First-principles data

Within HSE06, Pt3Se (Cmcm) (at 12 GPa) (remark: doubtful: it relaxed to a cell whose proportions differ from the given one's by over 8%) is found to have a density of states within about 0.2 eV of the Fermi level of 0.293 states/eV per atom.
Within r²SCAN, intermetallic Mo4CoRh (F-43m, No. 216) is found to have a density of states within about 0.2 eV of the Fermi level of 0.690 states/eV per atom, a spin polarisation near the Fermi level of 3.88 %, a shear modulus (Hill average) of 85.53 GPa, a Young's modulus (Hill average) of 226.6 GPa, an elastic constant C11 of 311.0 GPa and an elastic constant C12 of 167.9 GPa.